Computed values

formula & space group & method & net magnetic moment [μB per atom] \\
\hline
Ta3BeB3 & Cmcm & r²SCAN & 0.0 \\